Computed values

| crystal | symmetry | theory | width of the hyperbolic frequency range [eV] | average imaginary part of the interband relative permittivity (800–2500 nm) |
|---|---|---|---|---|
| Ir2NiY2 | C2/c | r2SCAN meta-GGA | 0.00 | 42 |